compound & symmetry & method & energy above hull (E_hull) [meV atom⁻¹] \\
\hline
Cs2Pd2NpTe4 & #12 & r²SCAN+rVV10 & 76 \\